Computed values

At the r2SCAN+SOC level, Ba substituting for Sr in SrRh2B2 (Fddd) (1 in 8) shows an electronic DOS in a window of about ±0.4 eV centered on the Fermi energy of 0.229 states/eV per atom. According to DFT-HSE06, Hf at the Zr position (15-fold site) in Zr<sub>3</sub>AlC (Cmcm, #63) (1 out of 18) has an electronic DOS in a window of about ±0.4 eV centered on the Fermi energy of 0.491 states/eV per atom. According to HSE12, ordered Mg<sub>2.5</sub>Zn<sub>0.5</sub>In (C2/m, #12) has an electronic DOS in a window of about ±0.4 eV centered on the Fermi energy of 0.320 states/eV per atom. According to r2SCAN+D3(BJ), ZrSnSe<sub>4</sub> (Pmn2<sub>1</sub>, #31) has an electronic DOS in a window of about ±0.4 eV centered on the Fermi energy of 0.227 states/eV per atom. According to DFT (LDA), S at the Te position (site 4 of 4) in PtPd<sub>3</sub>Te<sub>8</sub> (P-3m1, #164) (12.5% S-doped) has an electronic DOS in a window of about ±0.4 eV centered on the Fermi energy of 0.448 states/eV per atom. At the DFT-HSE06 level, a neutral Ni vacancy (12-fold site) in VNi<sub>5</sub>In (P4/mmm, #123) (simulation box of 28 atoms) shows an electronic DOS in a window of about ±0.4 eV centered on the Fermi energy of 0.431 states/eV per atom. At the DFT-r2SCAN level, a neutral Co-on-Al antisite in Hf<sub>3</sub>RhCoCuAl<sub>3</sub> (P-6, #174) (simulation box of 27 atoms) shows an electronic DOS in a window of about ±0.4 eV centered on the Fermi energy of 0.431 states/eV per atom, a spin polarisation in the vicinity of the Fermi level of -0.35 % and a largest atomic spin magnetic moment of 1.696 μ_B. According to DFT (LDA), Se at the P position in BaPd<sub>2</sub>PSb (Fmmm, #69) (1 out of 6) has an electronic DOS in a window of about ±0.4 eV centered on the Fermi energy of 0.429 states/eV per atom. According to BEEF-vdW, Hf<sub>4</sub>Zr<sub>3</sub>CN<sub>6</sub> (Cm, #8) has an electronic DOS in a window of about ±0.4 eV centered on the Fermi energy of 0.309 states/eV per atom. At the DFT (LDA) level, Ni at the Pt position in Pt<sub>3</sub>In<sub>8</sub>Ga (Pm-3m, #221) (1 out of 6) shows an electronic DOS in a window of about ±0.4 eV centered on the Fermi energy of 0.351 states/eV per atom. At the DFT-PBEsol level, a neutral Te-on-Ge antisite in Y3GeTe2 (P-3m1) (24-atom cell) shows an electronic DOS in a window of about ±0.4 eV centered on the Fermi energy of 0.397 states/eV per atom. According to HSEsol+SOC, W at the Si position (next to 6 Co and 3 Ti) in TiCoSi (P31m, #157) (1 out of 9) has an electronic DOS in a window of about ±0.4 eV centered on the Fermi energy of 0.360 states/eV per atom.